Calculated properties

Formula & Method & Remark & Result \\
\hline
cubic Co₂MnGa(100)/cubic PtP₂(100) interface & r2SCAN+rVV10 with HSE06 band edges & this method failed a lab check: a barrier's change between two metals on one substrate & electron barrier 0.87 eV; hole barrier 0.88 eV \\
InGaP₂(110)/Lu interface & r2SCAN with HSE06 band edges & this method failed a lab check: a barrier's change between two contacts on one III–V crystal; this method failed a lab check: a barrier's change between two nitrides or other such compounds on Si or Ge & electron barrier 0.69 eV; hole barrier 1.05 eV \\
W₀.₂₅Mo₀.₇₅Te₂/WTeSe vdW heterojunction & r2SCAN+rVV10 with HSE06 band edges & - & electron barrier from the lower sheet into the upper 0.191 eV \\
In0.6875Al0.3125As/In0.8125Ga0.1875As0.8125Sb0.1875 on InAs(110) & HSE06 with spin–orbit coupling & - & electron barrier from the first layer into the second -0.220 eV; hole barrier from the first layer into the second -0.248 eV; calculated first layer's gap 0.647 eV; calculated second layer's gap 0.179 eV \\